Q: What does vdW-DF3-opt2 give for SiSTe (R-3m) (+1.5% biaxial strain in the (0001) plane)?
A: The density of states within about 0.2 eV of the Fermi energy is 0.377 states/eV per atom, the strain-induced change in total energy is 4.959 meV per atom and the half-trace of the in-plane stress tensor (compression negative) is 2.266 GPa.

Task: estimate the PET-OMat-S (machine-learned potential) result for BaAs2InS4 (#23).
Answer: lowest optical phonon frequency at Γ (imaginary shown as negative) -145.0 cm-1

Q: What does r²SCAN+SOC give for B2 AuMg (#221) (under biaxial strain of +1.5% in the (001) plane)?
A: The density of states within about 0.2 eV of the Fermi energy is 0.274 states/eV per atom, the ⟨vF⟩ is 13.44 10⁵ m/s, the strain-induced change in total energy is 0.667 meV per atom and the half-trace of the in-plane stress tensor (compression negative) is 0.431 GPa.

Task: estimate the r²SCAN result for LiSrP (#166).
Answer: formation enthalpy -1.06 eV atom⁻¹

Task: estimate the GGA-PBEsol result for BeAu2SnS4 (#82).
Answer: volume per atom 20.3 Å^3/atom

Task: estimate the HSE result for Ba2SrCu3O6 (#12) (under biaxial strain of +0.8% in the (100) plane).
Answer: volume per atom 14.6 Å^3/atom

Q: What does mBEEF give for Ba2ScBiO6 (#148) (under biaxial strain of +2% in the (0001) plane)?
A: The volume per atom is 15.4 Å^3/atom.

Q: What does MACE-MPA-0 (machine-learned potential) give for LaHf2Cu3In6 (#12)?
A: The formation enthalpy is -0.11 eV atom⁻¹.